| crystal | system | theory | remark | highest overall energy barrier for domain-wall motion past the defect in the easier direction [eV] | overall barrier to wall passage through the defect, higher-barrier direction [eV] |
|---|---|---|---|---|---|
| substitutional Sc on the Al site with a paired N vacancy at the 180° domain boundary on the (21-30) plane in wurtzite AlN | IDB* domain wall, kink-to-kink distance 2½ cells, step carried by the kinks already present, charge +1, two-site defect at (0.333, 0.667, 0) and (-0.333, 0.333, 0) of the nonpolar parent unit cell, planar defect density of 1 per 123 Å² of wall | HSE06 on r2SCAN+rVV10 geometries | not checked against measurements; uncorrected for its images' field, which can attract the wall | 1.872 | 1.922 |
| Si in place of Hf paired with a vacancy of O at the 180° domain wall on (100) in polar orthorhombic (Pca21) Hf0.5Zr0.5O2 | with the tetragonal pattern reversed and the polar layers in register, cations ordered in planes that alternate along c, charge 0, defect at (0, 0, 0) and (0.25, -0.25, 0.25) of the non-polar parent's cell, 3-fold O site, one defect per 51 Å² of wall, wall moving with oxygen crossing the cation plane | PBEsol on r2SCAN+rVV10 geometries | not checked against measurements; the defect partly reverses its neighbours; the wall slides freely from some places; an upper bound | 1.111 | 1.215 |
| substitutional Al_Hf defect at the (010) 180° domain wall of Pca2_1 Hf0.5Zr0.5O2 | tetragonal pattern kept, polar layers in register, cations ordered in planes alternating along c, -1% biaxial strain across the polar axis, charge -1, defect at (0, 0, 0) of the non-polar parent cell, one defect per 53 Å² of wall, wall moving with O staying in its cation tetrahedron | r2SCAN on r2SCAN+rVV10 geometries | not checked against measurements; the wall slides freely from some places; uncorrected for its images' field, which can attract the wall | 0.469 | 0.469 |